Simulation summary

Formula & Case & Functional & Remark & Cu-C distance in the transition state (breaking bond) [Å] & Net Bader charge on the adsorbate in the transition state [e] & Zero-point correction to the forward barrier [eV] \\
\hline
reaction Cu(hfac)(vtms)* → Cu(hfac)* + vtms* on Al-terminated θ-CuAl2(001) precovered with 1.6 CH3CH(CH2)CH3 per nm² & 1.83 nm² cell, hfac: hexafluoroacetylacetonate, vtms: vinyltrimethylsilane, SiC5H12 & rev-vdW-DF2 & the layer has a lower arrangement that the search missed; the barrier may be too high, as the path starts above the reactants' lowest state; the saddle has no imaginary mode on a rigid slab; the layer rearranges into a lower form than its reference & 4.02 & -3.25 & -0.04 \\